Computed values

DFT (PBEsol) run on a-HfO2 surface at a coverage of 6.7 OH/nm², band of the bend of OH bonded to two Hf (mixed with the antisymmetric Hf-O stretch of OH bonded to two Hf; the 5th highest in wavenumber of 5 such; one mode per cell) at the reacting site before the step O-HfCl3* + H2O → O-HfCl2(OH)* + HCl (earlier: HfCl4 binds at O-H and loses Cl as HCl), 1.2 nm² cell (remark: not checked against measurements; one small patch, and a learned potential made the glass) finished: infrared intensity (per cell, field normal to the surface) = 1.7 km/mol
r2SCAN with half a core hole run on amorphous InGaZnO4 of low density (5.53 g/cm³), mean spectrum of 8 random O atoms, defect-free, quenched sample 7, 1 eV broadening, energy scale calibrated to ZnO's measured peak (remark: not checked against measurements; a learned potential made the glass) finished: peak cross-section of the O K-edge absorption (the only peak) = 0.97 Mb
r2SCAN+rVV10 run on otherwise hydrogen-covered germanium (001)-(2×1) surface, reaction CH2CH(CH3)2* → H* + CH2C(CH3)2(g) (β-hydride elimination; the group's β H atom goes to the Ge atom that bore the alkyl) at the two atoms of one dimer (Ge-CH2CH(CH3)2 and Ge-H), 2.56 nm² cell finished: H-Ge distance at the transition state (a bond that the reaction forms) = 1.68 Å, C-H distance at the transition state (a bond that the reaction breaks) = 1.99 Å, Ge-C distance at the transition state (a bond that the reaction breaks, shorter of two) = 2.14 Å, Ge-C distance at the transition state (a bond that the reaction breaks, longer of two) = 2.53 Å, lower bound on the transition state's imaginary frequency = 488 cm-1
r2SCAN on HSE06 geometries run on ordered Hf0.5Zr0.5O2 (Pc), La–Sc defect pair (La(Zr)–Sc(Hf)), polar orthorhombic phase, Hf and Zr in alternate (001) planes, charge -1, spin 1/2, about C1 symmetry, nucleus: O with 1 O at 2.09 Å, 1 Hf at 2.16 Å, 2 Zr at 2.18 to 2.23 Å and 1 Sc at 2.40 Å, 2.09 Å from the atom with the most spin (remark: this charge is never the stable one; in a test radical the isotropic part was over 25% off the all-electron value) finished: isotropic ¹⁷O hyperfine coupling a = -89.4 MHz, axial ¹⁷O hyperfine coupling b (A∥ = a + 2b) = -61.5 MHz
r2SCAN+rVV10 run on single Co adatom on Ta(110) with Mg in a quarter of its top layer (remark: functionals disagree on its spin; the added element's arrangement is assumed) finished: distance to the nearest Ta atom (at the easiest hop's saddle) = 2.35 Å, height above the clean surface's outermost atom (at the easiest hop's saddle) = 1.44 Å, Bader charge (at the easiest hop's saddle) = -0.54 e, magnitude of its Hirshfeld spin moment (at the easiest hop's saddle) = 2.02 μB
DFT (r2SCAN) run on amorphous In-Ga-Zn oxide (In:Ga:Zn = 1:4:1), O atom (neighbours Ga at 1.85 Å (which has 4 O), Zn at 1.98 Å (4 O), In at 2.11 Å (6 O); 2.54 Å from the defect) at an O vacancy holding one H (charge +1; as H on metal; the missing O was bonded to 2 Ga and 1 Zn; nearest metals Ga at 1.9 Å, Ga at 1.9 Å, Zn at 2.3 Å, Zn at 3.6 Å and Zn at 3.7 Å) (remark: not checked against measurements; a learned potential made the glass; without the cell's charged background, about 0.2 eV higher per unit of positive charge; with the core hole its sign may differ) finished: initial-state O 1s binding-energy shift (relative to its element's mean in the defect-free film) = -0.15 eV, initial-state O 1s binding-energy shift (relative to the same atom without the defect) = 0.61 eV
r2SCAN+rVV10 with HSE06 band edges run on zincblende InSb (F-43m), Nb on the In site (remark: a lower state may be missing; a charge may not be stable; this method missed its lab check) finished: highest stable charge = 1 e
hybrid DFT (HSE06) run on alpha-Al2O3, F–vacancy defect pair (F(O)–Vac(O)), net spin 0 μB at charge +3 and 1 μB at charge +2, in a metastable form at charge +2 (remark: the pair isn't bound at some charges; such values missed their lab check) finished: emission width at 0 K (electron capture at charge +3) = 0.75 eV, emission width at 0 K (hole capture at charge +2) = 0.77 eV